[HISS+SOC] monoclinic barium rhenium hydride (Ba₂ReH₇) in Cm, +0.8% biaxial strain in the (001) plane: calculated smallest direct gap = 2.932 eV
[r2SCANh] tetragonal KLi₂BP₂ in I4/mmm: calculated smallest direct gap = 2.470 eV
[DSH] tetragonal barium silver selenide (BaAg₂Se₂) in I4/mmm, on the lattice of BaAg2S2: calculated smallest direct gap = 1.843 eV
[DD-RSH-CAM] Li2TlPBr6 in R-3: calculated smallest direct gap = 3.583 eV
[r²SCAN] CdPbF6 in R-3, on the lattice of MgPbF6: calculated smallest direct gap = 3.128 eV
[HSE06] Ba2LaAsO6 in Fm-3m: calculated smallest direct gap = 5.680 eV
[rMS-RPBEl] rhombohedral LiLuC₂O₆ in R-3, +0.8% uniaxial strain along [0001]: calculated smallest direct gap = 5.383 eV
[HSE06] K2Na2SeTe in P4mm: calculated smallest direct gap = 2.717 eV